Computed values

Within DD-PBE0 on HSE06 geometries, an iron–magnesium defect pair (Fe_Ga–Mg_Ga) in hexagonal GaN (charge -1, spin 5/2, about Cs symmetry, nucleus: Ga with 4 N at 1.94 to 1.95 Å, 3.19 Å from the atom with the most spin, mean of 2 alike) (remark: the isotropic part lacks core polarization) is found to have an A_iso(⁶⁹Ga) of 7.21 MHz and a ⁶⁹Ga anisotropic hyperfine parameter b (A∥ = a + 2b) of 0.95 MHz. A calcium–indium defect pair (Ca_Ga–In_Ga) in beta-Ga2O3 (space group C2/m) (charge 0, spin 1/2, on the Ga site with 6 O at a mean 2.00 Å and the Ga site with 6 O at a mean 2.00 Å, about C1 symmetry, nucleus: Ga with 6 O at 1.93 to 2.06 Å, 2.06 Å from the atom with the most spin) was studied in PBEsol on HSE06 geometries (remark: the isotropic part lacks core polarization), where its A_iso(⁶⁹Ga) equals -37.2 MHz and its ⁶⁹Ga anisotropic hyperfine parameter b (A∥ = a + 2b) equals -0.26 MHz.